GGA-PBEsol predicts that a single Ru adatom on Rh(111) under 3% of biaxial tension (remark: functionals disagree on its spin) has a d(ad–Rh), shortest, most stable site of 2.32 angstrom, an adsorption height at the most stable site, measured from the clean surface's topmost atom of 1.42 angstrom, a Bader charge at the lowest-energy site of 0.17 e, an unsigned Hirshfeld spin moment of the adatom in its ground-state adsorption site of 0.00 Bohr magnetons and a ΔE(hcp − fcc) of -0.237 eV.